DFT results

formula	system	method	remark	result
reaction AlH3(N(CH3)3)* → AlH2(N(CH3)3)* + H* on Al-terminated θ-CuAl2(001) precovered with 8.2 Cl per nm²	supercell area of 1.46 nm²	optB88-vdW//rev-vdW-DF2	the same calculation in rev-vdW-DF2 missed its lab check on clean surfaces' barriers; the saddle has no imaginary mode on a rigid slab; the surface itself rearranges; the layer rearranges into a higher form than its reference, and a lower one may exist; any barrier to entering the layer is left out	energy of the transition state relative to the gas-phase reactant -1.75 eV
CH3CH(CH3)OH* → CH3C(CH3)OH* + H* on EtCp-precovered Ru(0001) (1.9 EtCp/nm²)	supercell area of 1.59 nm²	RPBE//rev-vdW-DF2	any barrier to entering the layer is left out	energy of the transition state relative to the gas-phase reactant 1.76 eV
O2_ad → 2 O_ad on Ir(111) with a preadsorbed O layer of 5.8 atoms nm⁻²	supercell area of 1.03 nm²	r2SCAN+rVV10//rev-vdW-DF2	the same calculation in rev-vdW-DF2 missed its lab check on clean surfaces' barriers; any barrier to entering the layer is left out	energy of the transition state relative to the gas-phase reactant -1.08 eV
reaction MoCp(CO)2(NO)* → Mo(cyclo[CCHCHCHCH])(CO)2(NO)* + H* on Mo(110) precovered with 11.4 H per nm²	supercell area of 1.75 nm²	RPBE//rev-vdW-DF2	the barrier may be too high, as the path starts above the reactants' lowest state	energy of the transition state relative to the gas-phase reactant -0.64 eV; energy of the transition state less that on the clean surface, both relative to the gas 0.55 eV
reaction Rh(C2H4)2(acac)* → Rh(C2H4)(acac)* + C2H4* on Rh(111)	acac: acetylacetonate	RPBE//rev-vdW-DF2	it probably has a faster way to split; DFT didn't follow the whole path	energy of the transition state relative to the gas-phase reactant 0.98 eV
elementary step MoO2Cl2* → MoOCl2* + O* on the Si termination of tetragonal MoSi2(112) at 4.8 nm⁻² Cl precoverage	supercell area of 1.24 nm²	rev-vdW-DF2	this method missed its lab check on clean surfaces' barriers; the saddle has no imaginary mode on a rigid slab; the surface itself rearranges; the layer rearranges into a higher form than its reference, and a lower one may exist	energy of the transition state relative to the gas-phase reactant -1.79 eV; energy of the transition state less that on the clean surface, both relative to the gas 0.78 eV